Simulation summary

| Compound | Case | Method | Remark | ¹⁷O quadrupolar coupling constant C_Q [MHz] |
|---|---|---|---|---|
| InGaZnO4 in the amorphous phase | O atom (bonded to 1 In, 2 Ga and 1 Zn; 3.36 Å from the defect) at an O vacancy holding one H (charge -1; as H on metal; the missing O was bonded to 1 In, 2 Ga and 1 Zn; nearest metals Ga at 2.0 Å, Zn at 2.0 Å, Ga at 2.2 Å, In at 2.4 Å and Zn at 3.3 Å) | HSE06 on r2SCAN geometries | such values missed their lab check; a learned potential made the glass; it may ionize in a larger cell; metals trap two of the electrons, and in HSE06 such forms are almost never as stable as charge +1 | -3.36 |